optB88-vdW//rev-vdW-DF2 gives the reaction Zn(C2H5)(acac)* → Zn(acac)* + C2H5* on Ru(0001) (acac: acetylacetonate) (remark: the same calculation in rev-vdW-DF2 missed its lab check) an activation barrier from the adsorbed reactant of 0.28 eV and an energy of the transition state relative to the gas-phase reactant of -2.18 eV. rev-vdW-DF2 predicts that the surface reaction CHCC_ads → CH_ads + C2_ads over Mo(110) (remark: this method missed its lab check) has an activation barrier from the adsorbed reactant of 0.48 eV.